Within an optimally tuned hybrid (PBE-based), orthorhombic BiVO4 is found to have a tuned share of exact exchange at short range of 18.5 % and a spread of the Wannier function that it's tuned on of 1.10 Å².
HgZnBeTe3 (C2221, No. 20) was studied in an optimally tuned hybrid (PBE-based), where its tuned share of exact exchange at short range equals 31.2 % and its spread of the Wannier function that it's tuned on equals 4.05 Å².
TiGe3O8 (C2/m, No. 12) was studied in an optimally tuned hybrid (PBE-based), where its tuned share of exact exchange at short range equals 26.0 % and its spread of the Wannier function that it's tuned on equals 0.82 Å².
Au2SiO3 (C2/c) was studied in an optimally tuned hybrid (PBE-based), where its tuned share of exact exchange at short range equals 35.9 % and its spread of the Wannier function that it's tuned on equals 1.25 Å².
Within an optimally tuned hybrid (PBE-based), TlSbO3 (R3m, No. 160) is found to have a tuned share of exact exchange at short range of 45.2 % and a spread of the Wannier function that it's tuned on of 2.38 Å².
Within an optimally tuned hybrid (PBE-based), Hg3BeS4 (I-42m, No. 121) is found to have a tuned share of exact exchange at short range of 24.7 % and a spread of the Wannier function that it's tuned on of 2.39 Å².
Cs6RbSiAs7S15 (P1, No. 1) was studied in an optimally tuned hybrid (PBE-based), where its tuned share of exact exchange at short range equals 30.4 % and its spread of the Wannier function that it's tuned on equals 2.55 Å².
Within an optimally tuned hybrid (PBE-based), PbHf2GeO8 (I-42m) is found to have a tuned share of exact exchange at short range of 22.8 % and a spread of the Wannier function that it's tuned on of 1.12 Å².